Calculated properties

Compound & Symmetry & System & Method & Remark & Result \\
\hline
aqueous cleavage of the B-O bond of [B(OH)3-OSiH3]⁻ (a cluster model of borosilicate glass) by acid hydrolysis with H3O⁺ & - & 1 M etchant, +3 explicit H2O, dissociative route & PBE0-D3(BJ)/SMD//B3LYP-D4 & this method missed its lab check & ΔG of the reactant complex vs. separated reactants (25 °C) -25.2 kJ mol⁻¹; Gibbs energy of the first transition state relative to the separated reactants (B-O breaks, 25 °C) -0.5 kJ/mol; Gibbs free energy of the intermediate (bond cleaved, nothing in its place) relative to the separated reactants at 25 °C -42.6 kJ mol⁻¹; Gibbs free energy change ΔG on going from the separated reactants to the second TS (B–O bond formation) at 25 °C -5.6 kJ mol⁻¹; G(product complex) − G(separated reactants) at 25 °C -12.7 kJ mol⁻¹ \\
gas-phase ion-pair formation e⁻ + InH2(OMe) → InH(OMe)⁺ + H⁻ + e⁻ & - & - & B2GP-PLYP-D3(BJ)//ωB97X-D3(BJ) & not checked against measurements & thermochemical threshold at 0 K 9.28 eV \\
Ag$_{5}$Ba & P6/mmm & r²SCAN geometry & DFT-HSE06 & - & ⟨v$_{F}$⟩ 8.82 ×10⁵ m/s \\
H$_{2}$O$_{2}$ on fluorinated m-HfO$_{2}$(001) (7.6 bridging F/nm²) & - & associative (non-dissociative) adsorption at 0.95 nm⁻² & r²SCAN+rVV10 & one of several forms of this termination; the surface is metastable, as it has a lower form & adsorbate charge state from Bader charge analysis (net charge, electron gain negative) 0.03 e; adsorption-induced vacuum level shift -0.11 eV \\
amorphous In-Ga oxide (In:Ga = 1:1) & - & In atom (neighbours O at 2.08, 2.13, 2.14, 2.17, 2.23 and 2.27 Å; nearest metal Ga at 2.98 Å; 3.66 Å from the defect) at an O vacancy (charge +2; the missing O was bonded to 2 In and 1 Ga; nearest metals In at 2.1 Å, In at 2.4 Å, Ga at 2.6 Å, Ga at 3.6 Å and In at 3.7 Å) & r²SCAN ΔSCF & not checked against measurements; a learned potential made the glass; includes a lasting rearrangement of the glass; without the cell's charged background, about 0.2 eV higher per unit of positive charge & In 3d core-level binding energy shift relative to the In average in the defect-free film -0.63 eV \\
layered hexagonal (held flat) Al0.67Sc0.33N with La on 16.7% of the cation sites & - & clamped to the wurtzite phase's (0001) plane at +1% biaxial strain, one quasi-random Al24Sc16La8N48 cell & r²SCAN+rVV10 & - & mean Bader charge on Al atoms 2.48 e; mean Bader charge on Sc atoms 1.87 e; mean Bader charge on La atoms 1.77 e; mean Bader charge on N atoms -2.16 e \\
amorphous Al$_{2}$O$_{3}$ with 7.2 F atoms/nm² & - & surface O atom (bonded to H and 2 Al; donating an H bond to F; 2.0 Å below the adsorbate-free surface's top heavy atom) beside reacted HF (split into F (on Al) and H (on O)), θ = 0.90 nm⁻² & r²SCAN+rVV10 & one small patch, and a learned potential made the glass; the surface is metastable, as it has a lower form; other products may be lower & O-H bond distance 0.98 Å; O-Al bond distance 1.84 Å; H-to-acceptor separation in the H bond donated to fluorine 1.67 Å \\
wurtzite AlN with Sc on 16.7% of the cation sites & - & stress-free, one quasi-random Al40Sc8N48 cell & DFT (LDA) & - & piezoelectrically stiffened longitudinal sound velocity along the c axis 9.63 km/s \\
amorphous In-Ga-Zn oxide (In:Ga:Zn = 4:2:3) & - & In atom (bonded to 4 O at 2.04 to 2.15 Å), defect-free, quenched sample 4 & HSE06 on r²SCAN geometries & such values missed their lab check, which had only other elements; a learned potential made the glass & ¹¹⁵In NQCC (C_Q) -226 MHz \\
diffusion of the Al vacancy in bulk RuAl & - & - & DFT-r2SCAN & this method missed its lab check; not relaxed in its magnetic state & barrier to migration 2.61 eV \\
Ta_5 cluster on the bare TiN(111) surface with Ti as the outermost layer & - & most stable horizontal arrangement & DFT-PBEsol & includes a change of the slab's own moment; the slab's magnetism may be an artefact & minimum intra-cluster Ta-Ta bond length 2.54 Å; min. distance to a surface titanium atom 2.50 Å; Bader net charge on the supported cluster (positive = electron-deficient) -2.29 e; net Hirshfeld spin moment of the cluster 0.0 Bohr magnetons; metal–support adhesion energy of the whole cluster, with the free cluster held in its adsorbed shape (positive if bound) 18.30 eV \\
Si$_{27}$C$_{18}$O$_{45}$H$_{54}$ supercell representing low-k OSG (SiCOH) with 2 terminal methyls per 3 Si & - & reaction Si-CH3 + HCl → Si-Cl + CH4 of one molecule with one Si-CH3 bond, in the TS for one 1.84 Å bond picked for low TS energy, with 3 O and 1 C on the attacked Si and 3 H and 1 Si on the leaving C, whose other bonds make 109°, 112° and 112° with the reacting bond & r²SCAN+rVV10 & the glass is a bond-switching model & magnitude of the imaginary frequency with all other glass atoms fixed 195 cm⁻¹; Si(attacked)–C(leaving) distance 2.30 Å; Si–Cl distance (attacked atom to the molecule's Cl) 2.84 Å; separation of the migrating hydrogen from the molecule-derived chlorine 2.00 Å; r(leaving C···transferred H) 1.18 Å \\
gaseous Rh(C5Me5)(cod) & - & name: (1,5-cyclooctadiene)(pentamethylcyclopentadienyl)rhodium & ωB97M-V without VV10//ωB97X-D3(BJ) & not checked against measurements & orientationally averaged static electronic polarizability 34.9 Å3 \\
the aqueous cleavage of the Si-N bond of Si(NH2)2F-NHSiH3 (a cluster model of silicon nitride) by H3PO4 & - & 3 further explicit waters, etchant at 1 mol/L, associative path & ωB97M-V/C-PCM//B3LYP-D4 & this method missed its lab check; probably overstates the barrier, as another protonated group would leave first; ωB97M-V's Si-N barriers are far below those from measured etch rates & activation free energy at 25 °C (largest rise from the reactants or any earlier minimum) 31.9 kJ mol⁻¹; log10 k (Eyring, per bond, k in s⁻¹, 25 °C, 1 M etchant) 7.2 \\
Si(CH$_{3}$)$_{3}$(OC(CF$_{3}$)(CHC(CF$_{3}$)(O)))* on Ru(0001) & - & - & rev-vdW-DF2 & - & minimum adsorbate–surface O–Ru distance 2.14 Å; minimum adsorbate–surface C–Ru distance 2.13 Å; longest C-Si bond length in the adsorbate 1.87 Å; Si–O bond length in the adsorbate 1.74 Å; longest O-C bond length in the adsorbate 1.42 Å; longest C-C bond length in the adsorbate 1.53 Å \\
Si$_{2}$H$_{6}$* dissociation to SiH$_{3}$SiH$_{2}$* + H* on F/Mo(110) with 10.7 F atoms/nm² & - & 1.12 nm² surface supercell & harmonic transition-state theory on RPBE//rev-vdW-DF2 & the layer has a lower arrangement that the search missed; any barrier to entering the layer is left out & log10 of the unblocked reaction probability per gas-surface encounter at 300 °C (no blocking by the layer) -7.6 \\
amorphous In-Ga-Zn oxide (In:Ga:Zn = 2:1:3) & - & Ga atom (bonded to 4 O; 3.21 Å from the defect) at an O vacancy holding two H (charge 0; as two H on metals; the missing O was bonded to 1 In, 1 Ga and 2 Zn; nearest metals Ga at 1.9 Å, Zn at 2.1 Å, Zn at 2.1 Å, In at 2.4 Å and Zn at 3.3 Å) & DFT-r2SCAN & not checked against measurements; a learned potential made the glass; with the core hole its sign may differ & initial-state contribution to the Ga 1s binding energy shift from the average over Ga atoms in the defect-free film 0.18 eV; initial-state gallium 1s core-electron binding energy minus that of the same atom without the defect -0.02 eV \\
gas-phase ion-pair formation e⁻ + Re(O)Me → ReMe⁺ + O⁻ + e⁻ & - & - & PBE0-D3(BJ)//ωB97X-D3(BJ) & not checked against measurements; includes a large, rough spin-orbit shift & thermochemical threshold at 0 K 11.97 eV \\
CH$_{3}$NCH$_{2}$/Ni(111) & - & - & optB88-vdW//rev-vdW-DF2 & the same calculation in rev-vdW-DF2 missed its lab check & adsorbate binding energy (negative = attractive) -1.32 eV; reaction energy to form it from the gases CH$_{4}$, NH$_{3}$ and H$_{2}$ 1.73 eV \\
amorphous Si$_{3}$N$_{4}$ with surface densities of 4.3 NH$_{2}$ and 4.3 NH per nm² & - & tricarbonyl(trimethylenemethane)ruthenium adsorbed on a full inhibitor layer of benzoic acid (bound by PhCOOH + NH2* → C7H5O2* + NH3; 4.3 per nm²), less one molecule per cell,, 1.16 nm² surface unit cell & transition-state theory on HSE06-D3(BJ)//r²SCAN+rVV10 & not checked against measurements; one patch of a glass that a learned potential made; the slab has a lower form; with estimated vibrations & log10 of the first-order rate constant for molecular desorption in s⁻¹ at 150 °C 11.6; log10 of the first-order rate constant for molecular desorption in s⁻¹ at 250 °C 12.8 \\
clean TiN(100) vs. amorphous Si$_{3}$N$_{4}$ (4.3 NH$_{2}$/nm², 4.3 NH/nm²) & - & initial uptake of tricarbonyl(trimethylenemethane)ruthenium after the inhibitor pyridine (100 Pa; a full layer wherever it stays), precursor pressure of 10 Pa & transition-state theory on optB88-vdW//r²SCAN+rVV10 (no better than guessing on published processes) & r2SCAN+rVV10 missed its lab check on sticking probabilities; first steps on ideal surfaces, not a film's selectivity; one patch of a glass that a learned potential made; the limits are for a further step that takes 1 s or no time; the slab has a lower form; this approach missed its lab check on selectivity; uptake on TiN(100) is rough & lower limit of the base-10 logarithm of the rate of uptake on TiN(100) relative to that on Si$_{3}$N$_{4}$ at 150 °C -20.7; lower limit of the base-10 logarithm of the rate of uptake on TiN(100) relative to that on Si$_{3}$N$_{4}$ at 250 °C -19.3; lower limit of the base-10 logarithm of the rate of uptake on TiN(100) relative to that on Si$_{3}$N$_{4}$ at 350 °C -18.3; upper limit of log10 of the uptake rate on TiN(100) over that on Si$_{3}$N$_{4}$ at 150 °C -8.9; upper limit of log10 of the uptake rate on TiN(100) over that on Si$_{3}$N$_{4}$ at 250 °C -6.2; upper limit of log10 of the uptake rate on TiN(100) over that on Si$_{3}$N$_{4}$ at 350 °C -5.5 \\
I substituting for one Nb atom at a depth of 4.6 Å in Nb(110) & - & - & r²SCAN+rVV10 on rescaled rev-vdW-DF2 geometries & the same calculation in rev-vdW-DF2 missed its lab check on pure metals & substitution energy of I for Nb (I referenced to gas-phase HI minus ½ H$_{2}$, Nb to solid Nb) 0.88 eV \\
magnesium-doped tetragonal ZrO$_{2}$ (space group P42/nmc) with Mg on 3.12% of its cation sites and compensating vacancies on 1.56% of its O sites & - & ε$_{xx}$ = ε$_{yy}$ = -1% referred to the polar phase's (001) plane, this phase's own lowest-energy orientation, one SQS realization, Zr$_{31}$MgO$_{63}$ & HSE06 on r²SCAN+rVV10 geometries & not checked against measurements & theoretical band gap E$_{g}$ (counting any defect levels) 5.63 eV \\
CH$_{3}$NH$_{2}$ on the mixed hafnium/nitrogen-terminated HfN (100) surface & - & - & rev-vdW-DF2 & this method missed its lab check on binding energies; the program warned about an electronic state & harmonic free energy of adsorption at 10 Pa and 200 °C 0.02 eV; harmonic free energy of adsorption at 10 Pa and 300 °C 0.26 eV; harmonic free energy of adsorption at 10 Pa and 400 °C 0.50 eV \\
gaseous Zn(EtCp)2 & - & name: bis(ethylcyclopentadienyl)zinc & r²SCAN-D4//ωB97X-D3(BJ) & not checked against measurements & vertical ionization energy 7.07 eV; adiabatic IP 6.83 eV; AEA with rearrangement upon electron attachment 0.58 eV; vertical detachment energy of the isomerized anion 1.92 eV \\
amorphous ternary oxide containing indium and gallium in a mole ratio of 3 to 1 & - & In atom (with a share of the trapped electrons; neighbours O at 2.16, 2.26, 2.29 and 2.44 Å; nearest metal Ga at 2.71 Å; 1.89 Å from the defect) at an O vacancy (charge 0; the missing O was bonded to 1 In and 2 Ga; nearest metals Ga at 1.5 Å, In at 1.9 Å, Ga at 2.4 Å, Ga at 2.7 Å and Ga at 3.5 Å) & DFT-r2SCAN & a learned potential made the glass & number of s electrons gained within the atom's sphere on introducing the defect 0.12 \\
amorphous In-Zn oxide (In:Zn = 1:5) & - & Zn atom (bonded to 4 O; to 5 O without the defect; 2.27 Å from the defect) at an O vacancy holding one H (charge +1; as H on metal; the missing O was bonded to 4 Zn; nearest metals Zn at 1.8 Å, Zn at 1.8 Å, Zn at 2.4 Å, Zn at 2.9 Å and Zn at 3.1 Å) & HSE06 on r²SCAN geometries & such values missed their lab check; a learned potential made the glass & C_Q(⁶⁷Zn) -21.8 MHz \\
gaseous SeS2 & - & name: selenium disulfide & ωB97M-V//ωB97X-D3(BJ) & spin-contaminated & S 3p component of the MO emptied upon vertical ionization 95 %; r$_{rms}$ (ionized orbital, vertical ionization) 1.6 Å \\
amorphous In-Ga-Zn oxide (In:Ga:Zn = 5:1:3) & - & O atom (bonded to 3 In and 1 Zn; 3.13 Å from the defect) at an O vacancy holding two H (charge 0; as two H on metals; the missing O was bonded to 3 In and 1 Zn; nearest metals In at 1.9 Å, In at 2.5 Å, In at 2.5 Å, Zn at 2.6 Å and In at 3.6 Å) & DFT-r2SCAN & such values missed their lab check; a learned potential made the glass & ¹⁷O quadrupolar coupling constant C_Q -1.94 MHz; η$_{Q}$ 0.79 \\
amorphous In-Ga-Zn-O (In:Ga:Zn = 3:2:1) & - & O atom (bonded to 2 In and 1 Ga; 3.80 Å from the defect) at interstitial H (charge -1; as a hydroxyl; nearest metals Zn at 2.5 Å, Ga at 2.5 Å, In at 2.7 Å, In at 2.8 Å and Ga at 3.0 Å) & HSE06 on r²SCAN geometries & such values missed their lab check; a learned potential made the glass; metals trap two of the electrons, and in HSE06 such forms are almost never as stable as charge +1 & ¹⁷O quadrupolar coupling constant C_Q 5.54 MHz \\
diamond cubic elemental silicon & - & complex of a native Si interstitial and a Ge substitutional (Si$_{\mathrm{i}}$–Ge$_{\mathrm{Si}}$), charge state +2 & DFT-r2SCAN & such values missed their lab check; one k-point can split like atoms by about 0.3 eV; the frozen core may make Si's shifts 10 to 20% too large & Si 2p binding energy shift relative to defect-free bulk in the initial-state approximation (single atom 1.4 Å from the defect centre) 1.99 eV; mean initial-state Si 2p binding energy shift of 2 atoms at 2.0 Å from the defect centre, relative to the pristine crystal 1.16 eV; mean initial-state Si 2p binding energy shift of 4 atoms at 3.1 Å from the defect centre, relative to the pristine crystal 0.96 eV; mean initial-state Si 2p binding energy shift of 2 atoms at 3.4 Å from the defect centre, relative to the pristine crystal 0.62 eV; mean initial-state Si 2p binding energy shift of 2 atoms at 3.5 Å from the defect centre, relative to the pristine crystal 1.12 eV; Si 2p binding energy shift relative to defect-free bulk in the initial-state approximation (single atom 4.2 Å from the defect centre) 0.95 eV \\
AlClI$_{2}$* → AlI$_{2}$* + Cl* on the Al-terminated θ-CuAl$_{2}$(001) surface & - & - & harmonic transition-state theory on rev-vdW-DF2 & this method missed its lab check on barriers & log10 of the rate constant of the forward reaction in s⁻¹ at 200 °C 9.1; log10 of the rate constant of the forward reaction in s⁻¹ at 300 °C 9.7; log10 of the rate constant of the forward reaction in s⁻¹ at 400 °C 10.1; common logarithm of the rate constant of the back reaction in s⁻¹ per site, at 300 °C and unit coverages 9.4; base-10 logarithm of the reactive sticking coefficient at 300 °C 0.0 \\